Simulation summary

ωB97X-D3(BJ) run on product complex of the gas-phase ligand metathesis ScBr3 + Al(N(CH3)2)3 → Sc(N(CH3)2)Br2 + Al(N(CH3)2)2Br, singlet finished: interatomic distance R(Sc-Br) for the bond cleaved during the reaction = 4.69 Å, Mayer bond order of the reaction's scissile Sc–Br bond = 0.00, interatomic distance R(Al-N) for the bond cleaved during the reaction = 1.95 Å, Mayer bond order of the reaction's scissile Al–N bond = 0.61, scandium–nitrogen distance for the bond that the reaction forms = 2.13 Å, MBO of the Sc–N bond that forms in the reaction = 0.61
ωB97X-D3(BJ) run on the product complex of the gas-phase ligand exchange ScBr3 + In(CH3)3 → Sc(CH3)Br2 + In(CH3)2Br, singlet finished: interatomic distance R(Sc-Br) for the bond cleaved during the reaction = 2.57 Å, Mayer bond order of the reaction's scissile Sc–Br bond = 0.67, interatomic distance R(In-C) for the bond cleaved during the reaction = 5.29 Å, Mayer bond order of the reaction's scissile In–C bond = 0.00, scandium–carbon distance for the bond that the reaction forms = 2.13 Å, MBO of the Sc–C bond that forms in the reaction = 1.15
ωB97X-D3(BJ) run on ligand-transfer intermediate in the gas-phase reaction ScBr3 + Al(C2H5)3 → Sc(C2H5)Br2 + Al(C2H5)2Br, singlet, with both the old and the new bonds finished: interatomic distance R(Sc-Br) for the bond cleaved during the reaction = 2.54 Å, Mayer bond order of the reaction's scissile Sc–Br bond = 0.74, interatomic distance R(Al-C) for the bond cleaved during the reaction = 2.10 Å, Mayer bond order of the reaction's scissile Al–C bond = 0.57, scandium–carbon distance for the bond that the reaction forms = 2.28 Å, MBO of the Sc–C bond that forms in the reaction = 0.56